First-principles data

Boltzmann equation in PET-OMat, on a structure that the potential relaxed and DFT didn't, with Mn's mass set to 96 gives wolframite-type MnMoO4 [P2/c] (temperature: 300, mass of: Mn, mass: 96.0) (remark: without scattering by spins) a lattice thermal conductivity along b at 300 K by the Boltzmann equation in a learned potential, with one element's mass changed of 2.29 W/(m K) and a lattice thermal conductivity along c at 300 K by the Boltzmann equation in a learned potential, with one element's mass changed of 5.95 W/(m K).